Simulation summary

Na3MnF6 in P21/c by r2SCAN+U → number of 3d electrons per manganese atom in filled states 4.7, DOS-weighted average of E − E_VBM over occupied Mn 3d states -3.84 eV, number of 2p electrons per fluorine atom in filled states 5.7, DOS-weighted average of E − E_VBM over occupied F 2p states -3.64 eV
orthorhombic In4Cu3Ca8N5 in Immm by r2SCAN → ε_2 at 3 eV excluding the intraband (Drude) term 13, ε_2 at 5 eV excluding the intraband (Drude) term 4.3